Calculated properties

compound	system	functional	remark	quadrupole coupling C_Q of ¹⁷O [MHz]
amorphous InGaZnO4	O atom (bonded to 1 In, 2 Ga and 1 Zn; 3.47 Å from the defect) at interstitial H (charge -1; as a hydroxyl; nearest metals Ga at 2.5 Å, Ga at 2.5 Å, Zn at 2.6 Å, Zn at 3.0 Å and In at 3.3 Å)	LAK on r²SCAN geometries	such values missed their lab check; a learned potential made the glass; it may ionize in a larger cell; metals trap two of the electrons, and in HSE06 such forms are almost never as stable as charge +1; includes a lasting rearrangement of the glass	2.73